DFT results

ZnInAlTe4 [I-4] by GAM (remark: doubtful: it includes the strain energy of another functional's geometry) => energy of formation -0.16 eV per atom
KTlCl4 [I41/a], ε_biax = +1.5% in the (100) plane by evGW@r2SCAN => calculated smallest direct gap 6.073 eV
Zr3Ir2Cu [Cmmm], uniaxially strained by -4.5% along [001] by MGGAC => density of states within about 0.2 eV of the Fermi level 0.649 states/eV per atom
Zr2OF5 [I4/mmm] by PBEsol => reflectance at 589 nm 0.444 %, refractive index at 589 nm 1.083, extinction coefficient at 589 nm 0.111, refractive index at 193 nm 1.490, extinction coefficient at 193 nm 0.595